DFT results

amorphous Zn79Ga12In9 oxide | r2SCAN with HSE06's shift (remark: a learned potential made the glass) | index of refraction (n) for 633 nm light: 2.057
amorphous Si₂₂B₅₆O₈H₁₄ (mass density 1.694 g cm⁻³) | r2SCAN+rVV10 (remark: a learned potential made the glass) | system pressure: -2.4 GPa
amorphous As₁₈Se₄₃S₃₉ | r2SCAN with HSE06's shift (remark: a learned potential made the glass; this method failed a lab check: Tauc gap, between like materials) | calculated E_Tauc: 1.748 eV
amorphous In65Zn35 oxide | r2SCAN+rVV10 (remark: a learned potential made the glass) | glass-limit thermal conductivity at 300 K from Cahill's formula: 0.88 W/(m·K) | high-temperature minimum thermal conductivity (Cahill model): 0.97 W/(m·K) | longitudinal sound velocity: 4.89 km/s | transverse sound velocity: 2.38 km/s
Co₇₃Ta₁₇Cu₁₀ glass | r²SCAN (remark: a learned potential made the glass; some cells are partly ordered) | vibrational specific heat (harmonic, T = 100 K): 0.183 J/(g K) | vibrational specific heat (harmonic, T = 150 K): 0.239 J/(g K) | vibrational specific heat (harmonic, T = 200 K): 0.266 J/(g K) | vibrational specific heat (harmonic, T = 250 K): 0.281 J/(g K) | vibrational specific heat (harmonic, T = 300 K): 0.290 J/(g K) | vibrational specific heat (harmonic, T = 400 K): 0.299 J/(g K)
amorphous Hf65Ti19La16 oxide | r2SCAN+rVV10 (remark: a learned potential made the glass) | density: 7.88 g/cm³
amorphous 50SiO₂·20.1Ta₂O₅·18.8Al₂O₃·11.1TiO₂ | a learned potential | density: 3.918 g/cm³ | number density of atoms: 67.128 atoms/nm³ | mean coordination of the cations: 4.469
amorphous 81SnO₂·16.4GeO₂·2.6Ga₂O₃ | r2SCAN+rVV10 (remark: a learned potential made the glass) | vibrational specific heat (harmonic, T = 100 K): 0.161 J/(g K) | vibrational specific heat (harmonic, T = 150 K): 0.243 J/(g K) | vibrational specific heat (harmonic, T = 200 K): 0.307 J/(g K) | vibrational specific heat (harmonic, T = 250 K): 0.356 J/(g K) | vibrational specific heat (harmonic, T = 300 K): 0.392 J/(g K) | vibrational specific heat (harmonic, T = 400 K): 0.440 J/(g K)